Calculated properties

thermal ALD of RuSi on Ru/Si-terminated CsCl-type RuSi(110) from Ru(Me-amd)2(CO)2, then SiH3CH3, doses: 10 Pa for 2 s then 100 Pa for 10 s, with 5 s purges, Me-amd: N,N'-dimethylacetamidinate / a mean-field microkinetic model on optB88-vdW//rev-vdW-DF2 (worse than guessing on published processes) (remark: this model missed its lab check; growth from the precursor alone may be false; the model has no sink for the precursor's carbon, so any that stays limits growth; saturation is unsure, as dense layers rebuild the surface; no growth of RuSi, with solid Si3N4 favoured; that may be false, as this functional puts deposition too far uphill) / net number of Ru atoms deposited per unit area per cycle at 300 °C 0.013 atoms/nm² / net number of Si atoms deposited per unit area per cycle at 300 °C 0.020 atoms/nm²